Computed values

Compound; Symmetry; Case; Functional; Shortest interatomic distance to Au at the core in charge state 0 [Å]; Löwdin Q(Au), core site, charge state 0 [e]; Core-centre distance of the minimum-energy site, charge 0 [Å]; Voronoi excess volume, before segregation, of its most favourable core site at charge 0 [%]
gallium arsenide; F-43m; Ga-site Au in the core of the 30° Ga-core Shockley partial, Burgers vector 1/6⟨112⟩, line along ⟨110⟩, glide plane (111), core structure: glide set, with its core atoms paired along the line, one defect per 16.0 Å of line; r2SCAN; 2.43; 0.66; 0.7; -0.4